DFT results

| formula | system | method | remark | result |
|---|---|---|---|---|
| cation-codoped polar orthorhombic HfO2 containing Si (3.12% of cation sites) and Ce (3.12% of cation sites) | fully relaxed, one Hf30SiCeO64 SQS, uniform switching through the tetragonal P4_2/nmc structure | r2SCAN+rVV10 | the tetragonal structure is distorted | volume per cation site at the transition state 33.51 Å3; calculated band gap E_g (at the transition state) 2.44 eV |
| manganese-doped wurtzite ZnO (4.17% of cation sites) | 0 GPa, Zn46Mn2O48 quasirandom supercell, single configuration | r2SCAN+rVV10 | - | volume/cation 23.52 Å3; axial ratio c/a 1.611; mean internal coordinate u 0.3796; total spin moment of the supercell, FM-initialized 10 Bohr magnetons |
| polar orthorhombic (Pca21) HfO2 with La on 6.25% of the cation sites and H on 3.12% of the anion sites | stress-free, one quasi-random Hf30La2O62H2 cell | r2SCAN+rVV10 | - | volume/cation 33.71 Å3; mean polar displacement of the anions from their fluorite sites 0.280 Å |
| t-ZrO2:Sc (P42/nmc) with 12.5% Sc on the cation sublattice and 3.12% charge-compensating V_O on the O sublattice | in-plane lattice fixed to the polar phase's (111) plane at 0% biaxial strain, most stable orientation of this phase, one Zr28Sc4O62 special quasirandom structure | r2SCAN+rVV10 | - | volume/cation 33.30 Å3; σ_∥ (mean in-plane stress, tensile positive) 1.0 GPa |
| wurtzite ZnO with Na on 4.17% of the cation sites and Y on 4.17% of the cation sites | stress-free, one quasi-random Zn44Na2Y2O48 cell, uniform polarization reversal through the layered hexagonal structure | r2SCAN+rVV10 | - | volume per cation site at the transition state 23.01 Å3; transition-state c/a ratio 1.298; calculated band gap E_g (at the transition state) 1.42 eV |
| wz-AlN:Zn,Ge with 12.5% Zn and 12.5% Ge as percentages of all cation sites | unstressed, one Al36Zn6Ge6N48 SQS, +P to −P along the lowest unconstrained path located, 48 f.u. switched | r2SCAN+rVV10 | - | volume per cation site at the transition state 21.71 Å3; transition-state c/a ratio 1.626; calculated band gap E_g (at the transition state) 2.43 eV |
| strontium-doped wurtzite Zn0.67Mg0.33O (16.7% of cation sites) | unstressed, one Zn24Mg16Sr8O48 SQS, +P to −P along the lowest unconstrained path located, 48 f.u. switched | r2SCAN+rVV10 | - | volume per cation site at the transition state 26.12 Å3; transition-state c/a ratio 1.563; calculated band gap E_g (at the transition state) 2.23 eV |
| Y-doped polar orthorhombic HfO2 (Pca2₁) with Y on 12.5% of cation sites and charge-compensating vacancies on 3.12% of O sites | film orientation (001), biaxial strain +2%, one Hf28Y4O62 SQS, switching path: uniform, via Pbcm, oxygen through the cation planes | r2SCAN+rVV10 | - | volume per cation site at the transition state 34.11 Å3; calculated band gap E_g (at the transition state) 3.73 eV |